Computed values

FeN [F-43m], double counting: following, kelvin: 600; PBEsol+DMFT at 600 K with no U on the anions, paramagnetic; paramagnetic DMFT band gap 0.0 eV; DMFT quasiparticle mass enhancement m*/m_b 1.7; Sommerfeld constant per formula unit calculated within DMFT 6.3 mJ/(mol K²); largest dynamically screened local magnetic moment along a single axis in the paramagnetic phase (DMFT) 0.6 Bohr magnetons; max. local √⟨m_z²⟩ (DMFT) 2.02 Bohr magnetons
ThCo3Ni2 [P6/mmm], double counting: fixed, kelvin: 600; PBEsol+DMFT at 600 K with a fixed double counting, paramagnetic; paramagnetic DMFT band gap 0.0 eV; DMFT quasiparticle mass enhancement m*/m_b 1.9; Sommerfeld constant per formula unit calculated within DMFT 59.4 mJ/(mol K²); largest dynamically screened local magnetic moment along a single axis in the paramagnetic phase (DMFT) 0.6 Bohr magnetons; max. local √⟨m_z²⟩ (DMFT) 1.57 Bohr magnetons
D022 VNi3, double counting: fixed, kelvin: 600; PBEsol+DMFT at 600 K with a fixed double counting, paramagnetic; paramagnetic DMFT band gap 0.0 eV; DMFT quasiparticle mass enhancement m*/m_b 1.4; Sommerfeld constant per formula unit calculated within DMFT 7.3 mJ/(mol K²); largest dynamically screened local magnetic moment along a single axis in the paramagnetic phase (DMFT) 0.2 Bohr magnetons; max. local √⟨m_z²⟩ (DMFT) 1.89 Bohr magnetons
MnTiI4 [P-3m1], double counting: following, kelvin: 300; PBEsol+DMFT at 300 K, paramagnetic; paramagnetic DMFT band gap 1.1 eV; largest dynamically screened local magnetic moment along a single axis in the paramagnetic phase (DMFT) 4.9 Bohr magnetons; max. local √⟨m_z²⟩ (DMFT) 4.88 Bohr magnetons
Fe2AsS3 [Pm], double counting: fixed, kelvin: 600; PBEsol+DMFT at 600 K with a fixed double counting, paramagnetic; paramagnetic DMFT band gap 0.0 eV; DMFT quasiparticle mass enhancement m*/m_b 2.0; Sommerfeld constant per formula unit calculated within DMFT 18.7 mJ/(mol K²); largest dynamically screened local magnetic moment along a single axis in the paramagnetic phase (DMFT) 0.7 Bohr magnetons; max. local √⟨m_z²⟩ (DMFT) 1.69 Bohr magnetons
orthorhombic chromium iron gallium germanide CrFe2GaGe2 [Cmmm, No. 65]; PBEsol+DMFT at 600 K with a fixed double counting, paramagnetic; paramagnetic DMFT band gap 0.0 eV; instantaneous on-site magnetic moment m_inst (DMFT) 2.36 Bohr magnetons; local magnetic moment at long times in dynamical mean-field theory 1.5 Bohr magnetons
NaFe2AsN [Cmcm], double counting: fixed, kelvin: 600; PBEsol+DMFT at 600 K with a fixed double counting, paramagnetic; paramagnetic DMFT band gap 0.0 eV; DMFT quasiparticle mass enhancement m*/m_b 2.4; Sommerfeld constant per formula unit calculated within DMFT 27.9 mJ/(mol K²); largest dynamically screened local magnetic moment along a single axis in the paramagnetic phase (DMFT) 1.0 Bohr magnetons; max. local √⟨m_z²⟩ (DMFT) 2.09 Bohr magnetons
orthorhombic vanadium manganese aluminum silicide V3Mn6AlSi2 [Immm, No. 71], double counting: fixed, kelvin: 600; PBEsol+DMFT at 600 K with a fixed double counting, paramagnetic; paramagnetic DMFT band gap 0.0 eV; DMFT quasiparticle mass enhancement m*/m_b 2.1; Sommerfeld constant per formula unit calculated within DMFT 67.1 mJ/(mol K²); largest dynamically screened local magnetic moment along a single axis in the paramagnetic phase (DMFT) 1.0 Bohr magnetons; max. local √⟨m_z²⟩ (DMFT) 2.26 Bohr magnetons
orthorhombic titanium(III) oxyfluoride (TiOF) [Pmmn, No. 59], double counting: following, kelvin: 600; PBEsol+DMFT at 600 K, paramagnetic; paramagnetic DMFT band gap 1.9 eV; largest dynamically screened local magnetic moment along a single axis in the paramagnetic phase (DMFT) 1.0 Bohr magnetons; max. local √⟨m_z²⟩ (DMFT) 1.29 Bohr magnetons
tetragonal manganese aluminum silicide Mn8Al7Si9 [P4mm, No. 99], double counting: fixed, kelvin: 600; PBEsol+DMFT at 600 K with a fixed double counting, paramagnetic; paramagnetic DMFT band gap 0.0 eV; DMFT quasiparticle mass enhancement m*/m_b 1.4; Sommerfeld constant per formula unit calculated within DMFT 29.5 mJ/(mol K²); largest dynamically screened local magnetic moment along a single axis in the paramagnetic phase (DMFT) 0.3 Bohr magnetons; max. local √⟨m_z²⟩ (DMFT) 1.78 Bohr magnetons
cubic manganese rhodium selenide MnRh2Se4 [Fd-3m, No. 227], double counting: following, kelvin: 600; PBEsol+DMFT at 600 K, paramagnetic; paramagnetic DMFT band gap 0.7 eV; largest dynamically screened local magnetic moment along a single axis in the paramagnetic phase (DMFT) 4.7 Bohr magnetons; max. local √⟨m_z²⟩ (DMFT) 4.72 Bohr magnetons
rhombohedral lanthanum copper nickel oxide La2CuNiO6 [R-3, No. 148], double counting: fixed, kelvin: 600; PBEsol+DMFT at 600 K with a fixed double counting, paramagnetic; paramagnetic DMFT band gap 0.0 eV; DMFT quasiparticle mass enhancement m*/m_b 2.0; Sommerfeld constant per formula unit calculated within DMFT 14.7 mJ/(mol K²); largest dynamically screened local magnetic moment along a single axis in the paramagnetic phase (DMFT) 0.4 Bohr magnetons; max. local √⟨m_z²⟩ (DMFT) 1.22 Bohr magnetons
rhombohedral vanadium nickel silicide V2Ni3Si [R-3m, No. 166], double counting: fixed, kelvin: 600; PBEsol+DMFT at 600 K with a fixed double counting, paramagnetic; paramagnetic DMFT band gap 0.0 eV; DMFT quasiparticle mass enhancement m*/m_b 1.8; Sommerfeld constant per formula unit calculated within DMFT 41.2 mJ/(mol K²); largest dynamically screened local magnetic moment along a single axis in the paramagnetic phase (DMFT) 1.0 Bohr magnetons; max. local √⟨m_z²⟩ (DMFT) 2.14 Bohr magnetons
orthorhombic Ti2O3F [Amm2, No. 38], double counting: fixed, kelvin: 600; PBEsol+DMFT at 600 K with a fixed double counting, paramagnetic; paramagnetic DMFT band gap 0.0 eV; DMFT quasiparticle mass enhancement m*/m_b 2.0; Sommerfeld constant per formula unit calculated within DMFT 16.8 mJ/(mol K²); largest dynamically screened local magnetic moment along a single axis in the paramagnetic phase (DMFT) 0.6 Bohr magnetons; max. local √⟨m_z²⟩ (DMFT) 1.30 Bohr magnetons
LaMn2AcO6 [R32], double counting: following, kelvin: 600; PBEsol+DMFT at 600 K, paramagnetic; paramagnetic DMFT band gap 0.0 eV; largest dynamically screened local magnetic moment along a single axis in the paramagnetic phase (DMFT) 3.9 Bohr magnetons; max. local √⟨m_z²⟩ (DMFT) 4.00 Bohr magnetons
orthorhombic zirconium iron hydride Zr5Fe2H12 [Cmmm, No. 65], double counting: fixed, kelvin: 600; PBEsol+DMFT at 600 K with a fixed double counting, paramagnetic; paramagnetic DMFT band gap 0.0 eV; DMFT quasiparticle mass enhancement m*/m_b 1.8; Sommerfeld constant per formula unit calculated within DMFT 38.5 mJ/(mol K²); largest dynamically screened local magnetic moment along a single axis in the paramagnetic phase (DMFT) 0.9 Bohr magnetons; max. local √⟨m_z²⟩ (DMFT) 1.88 Bohr magnetons
hexagonal Mn3Fe3Si2P [P-62m, No. 189], double counting: fixed, kelvin: 600; PBEsol+DMFT at 600 K with a fixed double counting, paramagnetic; paramagnetic DMFT band gap 0.0 eV; largest dynamically screened local magnetic moment along a single axis in the paramagnetic phase (DMFT) 2.7 Bohr magnetons; max. local √⟨m_z²⟩ (DMFT) 3.08 Bohr magnetons
rhombohedral actinium titanium oxide AcTiO3 [R-3c, No. 167], double counting: following, kelvin: 600; PBEsol+DMFT at 600 K, paramagnetic; paramagnetic DMFT band gap 0.0 eV; DMFT quasiparticle mass enhancement m*/m_b 2.1; Sommerfeld constant per formula unit calculated within DMFT 10.9 mJ/(mol K²); largest dynamically screened local magnetic moment along a single axis in the paramagnetic phase (DMFT) 0.5 Bohr magnetons; max. local √⟨m_z²⟩ (DMFT) 1.35 Bohr magnetons
tetragonal intermetallic ZrWCo4Ga2 [P4/mmm, No. 123], double counting: fixed, kelvin: 600; PBEsol+DMFT at 600 K with a fixed double counting, paramagnetic; paramagnetic DMFT band gap 0.0 eV; DMFT quasiparticle mass enhancement m*/m_b 1.9; Sommerfeld constant per formula unit calculated within DMFT 51.9 mJ/(mol K²); largest dynamically screened local magnetic moment along a single axis in the paramagnetic phase (DMFT) 0.5 Bohr magnetons; max. local √⟨m_z²⟩ (DMFT) 1.47 Bohr magnetons
tetragonal lithium titanium oxide LiTiO2 [I4_1/amd, No. 141], double counting: following, kelvin: 600; PBEsol+DMFT at 600 K, paramagnetic; paramagnetic DMFT band gap 0.0 eV; DMFT quasiparticle mass enhancement m*/m_b 1.5; Sommerfeld constant per formula unit calculated within DMFT 4.6 mJ/(mol K²); largest dynamically screened local magnetic moment along a single axis in the paramagnetic phase (DMFT) 0.2 Bohr magnetons; max. local √⟨m_z²⟩ (DMFT) 1.35 Bohr magnetons